Formula, Space group, System, Theory, Remark, Result
SnTaV2, Cmcm, -2.25% biaxial strain in the (001) plane, PET-OMat-S (machine-learned potential), -, strain-induced change in total energy 15.44 meV per atom; direction-averaged in-plane stress σip (positive for tension) -7.012 GPa
Al5N2P2As, Imm2, -, r2SCAN meta-GGA, without LO-TO splitting, top zone-centre optical mode 596 cm^-1
corundum V2O3, R-3c, -2% biaxial strain in the (11-20) plane, r2SCAN meta-GGA, doubtful, lowest optical-branch frequency at the BZ center (negative for an imaginary mode) 140.8 cm^-1
ordered KLiSe0.75S0.25, I4mm, -, DFT (PBEsol), -, Δn (ne − no) -0.046